Calculations on L21 ZrCo2Ga with DFT (PBEsol) yield a formation energy of -0.45 eV/atom.

With BEEF-vdW, we obtain for VNi2Ga (P21/m, No. 11) (remark: doubtful: it includes the strain energy of another functional's geometry) a formation energy of -0.24 eV/atom.

With DFT (PBEsol), we obtain for V4CrTe4 (I4/m, No. 87) a formation energy of -0.30 eV/atom.

Calculations on PbZn5S4Se2 (P3m1) with PET-OMat-S (machine-learned potential) yield a formation energy of -0.68 eV/atom.

With r2SCAN meta-GGA, we obtain for PbGe13Si2 (P3m1, No. 156) a formation energy of 0.08 eV/atom.

With r2SCAN meta-GGA, we obtain for Zr2PdAg3Al2 (P3m1, No. 156) a formation energy of -0.32 eV/atom.

Calculations on Hf3Fe (Pm-3n, No. 223) with r2SCAN+rVV10 (remark: not the ground state) yield a formation energy of 0.19 eV/atom.

Calculations on MnCo2Ni (P4/mmm, No. 123) with r2SCAN meta-GGA (remark: doubtful: it relaxed to a cell whose proportions differ from the given one's by over 8%) yield a formation energy of -0.07 eV/atom.